Computed values

Crystal  Method  Remark  Result
KH(100) covered by NbTe2(10-1)  r2SCAN+rVV10 with HSE06 band edges  this method failed a lab check: a barrier's change between two metals on one substrate  electron barrier height 3.95 eV; hole barrier height 0.559 eV
ZnIn2Te4(100) covered by HoTe(100)  r2SCAN+rVV10 with HSE06 band edges  this method failed a lab check: a barrier's change between two metals on one substrate; 4f levels left out  electron barrier height 0.327 eV; hole barrier height 1.12 eV
Al(110)/ML MoSi2N4 junction  r2SCAN+rVV10 with HSE06 band edges  this method failed a lab check: a barrier's change between two contacts, against spectra  electron barrier height 0.235 eV; hole barrier height 2.14 eV
film of amorphous Al0.7Ho0.3O1.5 on GaN  r2SCAN with hybrid band edges  a learned potential made the glass; this method failed a lab check: barrier for electrons; 4f levels left out  CBO (Al0.7Ho0.3O1.5 relative to GaN) 2.17 eV
Ni(111) on PbF2(111) (fluorite structure)  r2SCAN+rVV10 with HSE06 band edges  -  electron barrier height 2.31 eV
Pbcn Mo2C(010) on I4/mmm Ba4Sb2O(101)  r2SCAN+rVV10 with HSE06 band edges  this method failed a lab check: a barrier's change between two metals on one substrate  electron barrier height 0.0590 eV; hole barrier height 0.897 eV
MgO(100) covered by TiAl3(001)  r2SCAN+rVV10 with HSE06 band edges  this method failed a lab check: a barrier's change between two metals on one substrate  electron barrier height 2.82 eV; hole barrier height 3.87 eV
Ni2Si on AlGaAs2(110)  r2SCAN with HSE06 band edges  this method failed a lab check: a barrier's change between two contacts on one III–V crystal; this method failed a lab check: a barrier's change between two nitrides or other such compounds on Si or Ge  electron barrier height 0.831 eV; hole barrier height 0.908 eV